DFT results

In4AlP5 in I-4m2
functional: HSE06
volume per atom: 24.5 Å3/atom

InPt$_{4}$Ba in F$\bar{4}$3m, no. 216
functional: HSE12s+SOC
volume per atom: 19.5 Å3/atom

ZnHg$_{2}$SSe$_{2}$ in Imm2, no. 44
functional: MACE-MPA-0 (machine-learned potential)
volume per atom: 27.0 Å3/atom

AuFe$_{4}$Nb in F$\bar{4}$3m, no. 216
functional: HSE06
volume per atom: 14.1 Å3/atom

AsCdGeIn₂Sb₃ in No. 8
functional: r²SCAN
volume per atom: 31.7 Å3/atom

W$_{4}$La$_{2}$SiGe$_{3}$C$_{2}$ in I4mm, no. 107
functional: r²SCAN
volume per atom: 16.8 Å3/atom

AlPt$_{2}$Ta in P4/mmm, no. 123
functional: AM05
volume per atom: 15.0 Å3/atom

SiGe$_{4}$C in Cm, no. 8
functional: GGA-PBEsol
volume per atom: 18.2 Å3/atom

B$_{3}$P$_{2}$N in P3m1, no. 156
functional: r²SCAN
volume per atom: 9.8 Å3/atom

Fe7Ga in I4/mmm, +3% biaxial strain in the (110) plane
functional: HSE06
volume per atom: 12.8 Å3/atom

Zn$_{3}$Cd$_{4}$S$_{5}$Te$_{2}$ in R3m, no. 160, -0.5% isotropic strain within the (0001) plane
functional: HSE06
volume per atom: 25.4 Å3/atom

Cs2SnCl4IBr in I4mm
functional: r²SCAN
volume per atom: 35.4 Å3/atom